## Zr2ZnAgIn2 [P-6m2]
HSE06 results
remark: doubtful: the cell and its end members may not have kept one structure
excess enthalpy over a mechanical mixture of P63/mmc ZrAgIn and P63/mmc ZrZnIn: 0.476 meV atom⁻¹